{"formula": "OH-terminated amorphous HfO2 (6.7 OH nm⁻²)", "case": "reaction [CH3O3S]* + HfCl4 → Cl* + [CH3O3S]HfCl3* at a full inhibitor layer of methanesulfonic acid (bound by MeSO3H + OH* → CH3SO3* + H2O; 4.2 per nm²), less one molecule per cell,, 1.19 nm² surface unit cell, gas-phase pressure of 10 Pa", "xc": "transition-state theory on ωB97M-V//r²SCAN+rVV10", "remark": "not checked against measurements; one patch of a glass that a learned potential made; other bonds change too; the reference layer relaxed to a lower form; with estimated vibrations", "log10 of the rate constant from the adsorbed state in s⁻¹ at 250 °C": 4.9}
{"formula": "OH-terminated amorphous SiO2 (4.1 OH nm⁻²)", "case": "reaction O-H* + Ru(chd)(CO)3 → O-Ru(CO)3(chd·H)* (Ru(chd)(CO)3 = tricarbonyl(1,3-cyclohexadiene)ruthenium) at a full inhibitor layer of (dimethylamino)trimethylsilane (bound by SiMe3(NMe2) + H* → SiC3H9* + C2H7N; 2.8 per nm²), less one molecule per cell,, 1.45 nm² surface unit cell, gas-phase pressure of 10 Pa", "xc": "transition-state theory on rev-vdW-DF2//r²SCAN+rVV10", "remark": "not checked against measurements; one patch of a glass that a learned potential made; the slab has a lower form; with estimated vibrations", "log10 of the rate constant from the adsorbed state in s⁻¹ at 250 °C": -5.7}
{"formula": "bare Mo(110) slab", "case": "reaction RuCpEt(CO)2 → Ru(C5H5)Et(CO)* + CO* (RuCpEt(CO)2 = dicarbonyl(cyclopentadienyl)(ethyl)ruthenium), 1.12 nm² surface unit cell, gas-phase pressure of 10 Pa", "xc": "transition-state theory on rev-vdW-DF2//r²SCAN+rVV10", "remark": "this method missed its lab check on sticking probabilities", "log10 of the rate constant from the adsorbed state in s⁻¹ at 250 °C": 11.9}
{"formula": "Cu2O(100) with 5.6 bridging OH per 100 Å² (model for the native oxide on copper)", "case": "reaction O-H* + CoCp(CO)2 → O-Co(CO)2* + CpH (CoCp(CO)2 = dicarbonyl(cyclopentadienyl)cobalt), 1.43 nm² surface unit cell, gas-phase pressure of 10 Pa", "xc": "transition-state theory on optB88-vdW//r²SCAN+rVV10", "remark": "r2SCAN+rVV10 missed its lab check on sticking probabilities; its electronic state is in doubt; with estimated vibrations", "log10 of the rate constant from the adsorbed state in s⁻¹ at 250 °C": -1.7}